DFT results

Task: estimate the DFT-r2SCAN result for La4IrPt2 (C2/m).
Answer: CIELAB lightness L* 72, CIELAB red-green coordinate a* 7, CIELAB b* 3 and colour coordinate C* (CIELAB) 8